At the DFT (PBEsol) level, Al3 B1 N2 P2 (No. 115) shows a mean atomic volume of 13 A^3/atom.
At the PET-OMAD-S (machine-learned potential) level, F3 Rb1 Ta1 (No. 221) shows a lowest zone-centre optic mode frequency (negative when imaginary) of 68.08 1/cm.
At the AM05 level, wurtzite beryllium sulfide shows a mean atomic volume of 14 A^3/atom.
At the DFT (r2SCAN) level, PdPt2Sb2 (R-3m) (+2% uniaxial strain along [1-100]) shows a mean atomic volume of 20 A^3/atom.